CaZnHf2N4 (space group Cmcm) by r²SCAN → electric field gradient (EFG) Vzz at calcium nuclei 2.53 ×10²¹ V/m², EFG asymmetry parameter η at the Ca site 0.04, Ca quadrupolar coupling magnitude 2.49 MHz, max. NQR freq. (Ca) 0.534 MHz, electric field gradient (EFG) Vzz at zinc nuclei -1.71 ×10²¹ V/m², EFG asymmetry parameter η at the Zn site 0.56
Fe2Ni3Ir (space group P21/m, No. 11), 193Ir Mössbauer spectroscopy by r²SCAN → δ(Ir) relative to metallic Ir 0.77 mm/s